DFT results

compound, space group, theory, remark, result, experiment
IrPr2K2O7, "R-3c, No. 167", r²SCAN, 4f levels left out, computed least direct gap 1.03 eV; computed band gap with spin-orbit coupling 0.90 eV, -
Bi2InNbO7, Imma, HSE06, -, computed least direct gap 3.10 eV; computed band gap with spin-orbit coupling 2.71 eV; computed least direct gap with spin-orbit coupling 2.71 eV, "Bi2InNbO7 (Fd-3m): optical gap 2.7 eV (powder, diffuse reflectance)"
Fe3V2Sb(PO4)6, R3, HSE06, -, computed least direct gap 1.73 eV; computed band gap with spin-orbit coupling 1.69 eV, -
Li3PSe4, "P-43m, No. 215", r2SCAN+rVV10, -, computed least direct gap 2.39 eV, -